With r2SCAN with HSE06 band edges, we obtain for interstitial molybdenum in FeSi-type RuSi (dopant-favourable growth limit, μ_Mo − μ_Mo(elemental) = -0.06 eV) (remark: an unsure finite-size correction; a lower state may be missing; the defect may not keep this charge in a larger cell; not checked against measurements) a formation energy with Fermi level at valence band top (charge +4) of 6.33 eV.
With r2SCAN with HSE06 band edges, we obtain for a manganese dopant on a gallium site in CuAu-ordered Ga$_{0.5}$Al$_{0.5}$As (ordered alloy, under the most favorable growth conditions for the defect, Δμ_Mn = -0.51 eV and Δμ_Ga = -0.39 eV relative to the elemental phases) (remark: the defect may not keep this charge in a larger cell; not checked against measurements) a formation energy with Fermi level at valence band top (charge -2) of 4.21 eV.
Calculations on interstitial phosphorus in ferroelectric NbLiO$_{3}$ (dopant-favourable growth limit, μ_P − μ_P(elemental) = -0.66 eV) with r2SCAN with HSE06 band edges (remark: a lower state may be missing; an unsure finite-size correction; not checked against measurements) yield a formation energy with Fermi level at valence band top (charge +5) of -14.98 eV and a formation energy with Fermi level in mid gap of -2.41 eV.
Calculations on a tin dopant on an aluminum site in monoclinic Al$_{3}$YN$_{4}$ [Cm] (ordered alloy structure, 2a position with 4 bonds to N averaging 1.96 Å in the host, growth conditions minimizing the defect formation energy, μ − μ(element) = 0 eV for Sn and -2.23 eV for Al) with r2SCAN with HSE06 band edges (remark: the host itself is unstable; the chemical potentials are unsure; not checked against measurements) yield a formation energy with Fermi level at valence band top (charge +1) of -1.16 eV, a formation energy with Fermi level at valence band top (charge -1) of 4.43 eV, a formation energy with Fermi level at valence band top (charge -2) of 8.23 eV and a formation energy with Fermi level at valence band top (charge -3) of 12.05 eV.
With r2SCAN with HSE06 band edges, we obtain for a ruthenium dopant on an indium site in monoclinic ordered In$_{0.125}$Al$_{0.875}$N [Cm] (ordered alloy, Δμ_Ru = -0.97 eV and Δμ_In = 0 eV relative to the elemental phases) (remark: not checked against measurements) a formation energy with Fermi level at valence band top (charge +2) of 0.07 eV, a formation energy with Fermi level at valence band top (charge +1) of 1.15 eV, a formation energy with Fermi level at valence band top (charge 0) of 4.13 eV, a formation energy with Fermi level at valence band top (charge -1) of 7.66 eV, a formation energy with Fermi level at valence band top (charge -2) of 11.96 eV and a formation energy with Fermi level in mid gap of 3.41 eV.
With r2SCAN with HSE06 band edges, we obtain for a nitrogen dopant on an oxygen site in monoclinic ZrO$_{2}$ [P2$_{1}$/c] (4e site, 3×Zr + 1×O coordination, d$_{avg}$ = 2.21 Å, optimal growth limit for incorporation, with μ_N − μ_N(elemental) = -1.03 eV and μ_O − μ_O(elemental) = -4.17 eV) (remark: not checked against measurements) a formation energy with Fermi level at valence band top (charge +3) of -2.54 eV, a formation energy with Fermi level at valence band top (charge +2) of -1.13 eV, a formation energy with Fermi level at valence band top (charge 0) of 2.36 eV, a formation energy with Fermi level at valence band top (charge -1) of 4.41 eV and a formation energy with Fermi level in mid gap of 1.80 eV.
Calculations on Bi on As's site in zinc-blende GaAs [F-43m] (in the growth that favours it most, with chemical potentials relative to the elements of 0 eV for Bi and -0.85 eV for As) with r2SCAN with HSE06 band edges (remark: not checked against measurements) yield a formation energy with Fermi level at valence band top (charge 0) of 0.50 eV and a formation energy with Fermi level in mid gap of 0.50 eV.
Calculations on interstitial chromium in monoclinic ordered Sc$_{0.125}$Al$_{0.875}$N [Cm] (ordered phase of the alloy, optimal growth conditions for incorporation, Cr chemical potential 0 eV relative to its elemental reference) with r2SCAN with HSE06 band edges (remark: a lower state may be missing; not converged with the cell's size; not checked against measurements) yield a formation energy with Fermi level at valence band top (charge -1) of 11.62 eV and a formation energy with Fermi level at valence band top (charge -2) of 17.07 eV.
With r2SCAN with HSE06 band edges, we obtain for a silicon dopant on an oxygen site in orthorhombic HfO$_{2}$ [Pca2$_{1}$] (4a Wyckoff site, 3 Hf + 1 O neighbours at a mean 2.21 Å, growth conditions most favourable to the defect, Δμ_Si = 0 eV, Δμ_O = -4.82 eV) (remark: an unsure finite-size correction; not checked against measurements) a formation energy with Fermi level at valence band top (charge +6) of -15.27 eV, a formation energy with Fermi level at valence band top (charge +5) of -11.65 eV, a formation energy with Fermi level at valence band top (charge +4) of -8.54 eV and a formation energy with Fermi level in mid gap of 2.98 eV.
With r2SCAN with HSE06 band edges, we obtain for nickel on a lattice site in diamond (C) (dopant-favourable growth limit, (Δμ_Ni, Δμ_C) = (0, 0.12) eV with respect to the elements) (remark: an unsure finite-size correction; not checked against measurements) a formation energy with Fermi level at valence band top (charge +2) of 5.50 eV.
With r2SCAN with HSE06 band edges, we obtain for a magnesium dopant on a gallium site in monoclinic ordered Ga$_{0.125}$Al$_{0.875}$N [Cm] (ordered alloy, under the most favorable growth conditions for the defect, Δμ_Mg = -0.85 eV and Δμ_Ga = -0.27 eV relative to the elemental phases) (remark: not checked against measurements) a formation energy with Fermi level at valence band top (charge -1) of 3.18 eV and a formation energy with Fermi level in mid gap of 0.56 eV.
Calculations on a lanthanum dopant on a boron site in zinc blende BP (dopant-favourable growth limit, (Δμ_La, Δμ_B) = (-3.45, -0.79) eV with respect to the elements) with r2SCAN with HSE06 band edges (remark: not converged with the cell's size; not checked against measurements) yield a formation energy with Fermi level at valence band top (charge +1) of 8.87 eV, a formation energy with Fermi level at valence band top (charge 0) of 9.52 eV and a formation energy with Fermi level in mid gap of 9.52 eV.
Calculations on a chromium dopant on a barium site in rhombohedral TiBaO$_{3}$ [R3m] (dopant-favourable growth limit, (Δμ_Cr, Δμ_Ba) = (0, -2.77) eV with respect to the elements) with r2SCAN with HSE06 band edges (remark: not checked against measurements) yield a formation energy with Fermi level at valence band top (charge +4) of -4.94 eV, a formation energy with Fermi level at valence band top (charge +3) of -4.33 eV, a formation energy with Fermi level at valence band top (charge +2) of -2.26 eV, a formation energy with Fermi level at valence band top (charge +1) of -0.97 eV, a formation energy with Fermi level at valence band top (charge 0) of 1.81 eV and a formation energy with Fermi level in mid gap of 1.01 eV.
Calculations on a germanium dopant on an arsenic site in c-BAs (dopant-favourable growth limit, (Δμ_Ge, Δμ_As) = (-0.18, 0) eV with respect to the elements) with r2SCAN with HSE06 band edges (remark: not checked against measurements) yield a formation energy with Fermi level at valence band top (charge -1) of 1.76 eV and a formation energy with Fermi level in mid gap of 0.84 eV.
With r2SCAN with HSE06 band edges, we obtain for interstitial copper in monoclinic WO$_{3}$ [P2$_{1}$/c] (dopant-favourable growth limit, μ_Cu − μ_Cu(elemental) = 0 eV) (remark: a lower state may be missing; not checked against measurements) a formation energy with Fermi level at valence band top (charge +3) of -5.64 eV, a formation energy with Fermi level at valence band top (charge +2) of -4.01 eV and a formation energy with Fermi level at valence band top (charge +1) of -2.05 eV.
With r2SCAN with HSE06 band edges, we obtain for a phosphorus dopant on a beryllium site in bromellite (BeO) (dopant-favourable growth limit, (Δμ_P, Δμ_Be) = (0, -2.5) eV with respect to the elements) (remark: an unsure finite-size correction; not checked against measurements) a formation energy with Fermi level at valence band top (charge +3) of -7.08 eV, a formation energy with Fermi level at valence band top (charge +2) of -2.25 eV and a formation energy with Fermi level at valence band top (charge -3) of 27.98 eV.
Calculations on Zr on Ti's site in anatase TiO2 [I41/amd] (in the growth that favours it most, with chemical potentials relative to the elements of -3.26 eV for Zr and -2.02 eV for Ti) with r2SCAN with HSE06 band edges (remark: not checked against measurements) yield a formation energy with Fermi level at valence band top (charge 0) of 0.52 eV and a formation energy with Fermi level in mid gap of 0.52 eV.
With r2SCAN with HSE06 band edges, we obtain for a nickel dopant on a silicon site in tetragonal ordered Ge$_{0.25}$Si$_{0.75}$ [P$\bar{4}$m2] (chemically ordered alloy, 1c position with a first shell of 4 Si at a mean radius of 2.36 Å, growth most favourable to this defect, μ − μ$_{element}$ = -1.05 eV for Ni and 0 eV for Si) (remark: not checked against measurements) a formation energy with Fermi level at valence band top (charge 0) of 2.73 eV, a formation energy with Fermi level at valence band top (charge -1) of 3.26 eV and a formation energy with Fermi level in mid gap of 2.73 eV.
Calculations on a cadmium dopant on a tungsten site in 2H-WSe$_{2}$ (dopant-favourable growth limit, (Δμ_Cd, Δμ_W) = (-1.45, -1.83) eV with respect to the elements) with r2SCAN+rVV10 with HSE06 band edges (remark: not checked against measurements) yield a formation energy with Fermi level at valence band top (charge +1) of 4.00 eV, a formation energy with Fermi level at valence band top (charge 0) of 4.13 eV, a formation energy with Fermi level at valence band top (charge -1) of 4.58 eV, a formation energy with Fermi level at valence band top (charge -2) of 5.74 eV, a formation energy with Fermi level at valence band top (charge -3) of 7.32 eV and a formation energy with Fermi level in mid gap of 3.83 eV.
Calculations on Na on Cd's site in wurtzite CdSe [P63mc] (in the growth that favours it most, with chemical potentials relative to the elements of -1.98 eV for Na and -1.42 eV for Cd) with r2SCAN+rVV10 with HSE06 band edges (remark: not checked against measurements) yield a formation energy with Fermi level at valence band top (charge +1) of 1.64 eV, a formation energy with Fermi level at valence band top (charge -1) of 1.54 eV and a formation energy with Fermi level in mid gap of 0.75 eV.
Calculations on interstitial tungsten in B-Ta$_{2}$O$_{5}$ [C2/c] (chemical potentials referenced to the elemental phases) with HSE06 (remark: a lower state may be missing; a hybrid suits this metal reservoir poorly; not checked against measurements) yield a formation energy with Fermi level at valence band top (charge +5) of -13.58 eV, a formation energy with Fermi level at valence band top (charge +4) of -10.58 eV, a formation energy with Fermi level at valence band top (charge +2) of -4.05 eV, a formation energy with Fermi level at valence band top (charge +1) of -0.42 eV and a formation energy with Fermi level at valence band top (charge 0) of 3.39 eV.
Calculations on interstitial copper in zinc blende Ge$_{0.5}$Si$_{0.5}$ (dopant-favourable growth limit, μ_Cu − μ_Cu(elemental) = -0.1 eV) with r2SCAN with HSE06 band edges (remark: a lower state may be missing; not checked against measurements) yield a formation energy with Fermi level at valence band top (charge +1) of 1.32 eV, a formation energy with Fermi level at valence band top (charge 0) of 2.22 eV and a formation energy with Fermi level in mid gap of 1.87 eV.
Calculations on interstitial nitrogen in rutile SnO$_{2}$ [P4$_{2}$/mnm] (dopant-favourable growth limit, μ_N − μ_N(elemental) = -1.03 eV) with r2SCAN with HSE06 band edges (remark: a lower state may be missing; not checked against measurements) yield a formation energy with Fermi level at valence band top (charge +2) of 3.08 eV, a formation energy with Fermi level at valence band top (charge +1) of 4.60 eV, a formation energy with Fermi level at valence band top (charge 0) of 6.31 eV, a formation energy with Fermi level at valence band top (charge -1) of 9.26 eV and a formation energy with Fermi level in mid gap of 5.93 eV.
Calculations on W on Al's site in YAG (Y3Al5O12) [Ia-3d] (on the 16a site with 6 O neighbours at a mean 1.92 Å, with the pure elements as reservoirs) with HSE06 (remark: a hybrid suits this metal reservoir poorly; not checked against measurements) yield a formation energy with Fermi level at valence band top (charge -1) of 11.77 eV.